First-principles data

## Y₂PTe (112̄0) surface [No. 166], thickness t = 6.1 Å
hybrid DFT (HSE06) results
work function Φ: 3.18 eV

## Pb₂CdSeTe₂ [No. 164], Te-site Sb (Sb_Te), substitution level 1/8
hybrid DFT (HSE06) results
remark: doubtful: it includes the strain energy of another functional's geometry
ΔE_sub: 1.66 eV

## ZrTiNi₂Si₂ [No. 38]
SevenNet-l3i5 (machine-learned potential) results
remark: doubtful: it relaxed to a cell whose proportions differ from the given one's by over 8%
average volume per atom: 14.7 Å3/atom

## HfPdSb [Pnma], (010) surface, 10.9 Å film
hybrid DFT (HSE06) results
remark: doubtful: it includes the strain energy of another functional's geometry
E_surf: 1.23 J m⁻²

## AgCu5Zn4 [P4/mmm]
DFT (PBEsol) results
average volume per atom: 12.6 Å3/atom

## Zr₂Pd₉Ag [No. 123]
DFT (PBEsol) results
unit cell dimension a: 3.959 Å
lattice parameter c: 11.85 Å

## W3VS6Se2 [Imm2]
r2SCAN+D3(BJ) results
unit cell dimension a: 3.203 Å
cell length b: 24.81 Å
lattice parameter c: 5.546 Å

## BaAuGe [No. 194], neutral Ge interstitial (Geᵢ), 24-site supercell
HISS results
electronic density of states near the Fermi level (within about 0.4 eV): 0.341 states/eV per atom

## YSc₇N₈ [No. 225], neutral Y-on-Sc antisite (Y_Sc) (site 1 of 2), pure-element reservoirs, 32-atom supercell
BEEF-vdW results
formation enthalpy: 0.71 eV

## rock-salt CeO
hybrid DFT (HSE06) results
electronic density of states near the Fermi level (within about 0.2 eV): 0.370 states/eV per atom
mean Fermi velocity ⟨vF⟩: 2.785 10⁵ m/s

## KRhSe₂ [No. 166], K-site Sr (Sr_K), substitution level 1/7
hybrid DFT (HSE06) results
calculated max. energy gap near EF: 1.671 eV
calculated energy separation between the highest filled and lowest empty states: 0.000 eV

## ScClI₂ [No. 12]
r2SCAN+rVV10 results
calculated max. energy gap near EF: 2.353 eV
calculated energy separation between the highest filled and lowest empty states: 2.353 eV

## SnWMoS₆ [No. 8]
MACE-MPA-0+D3(BJ) (machine-learned potential) results
B0: 49 GPa

## Zn₄SSe₂Te [No. 38], neutral Zn vacancy defect (Vac_Zn) (next to 2 S and 2 Se), 32-site supercell
hybrid DFT (HSE06) results
calculated max. energy gap near EF: 2.050 eV
calculated energy separation between the highest filled and lowest empty states: 0.000 eV

## TiCrAs [P-62m], Al substituting for As (next to 6 Cr and 3 Ti), 1 in 9
DFT-LDA results
remark: doubtful: it includes the strain energy of another functional's geometry
ΔE_sub: 1.92 eV

## Hf₃GeO₈ [No. 10]
LAK results
calculated max. energy gap near EF: 3.433 eV
calculated energy separation between the highest filled and lowest empty states: 3.433 eV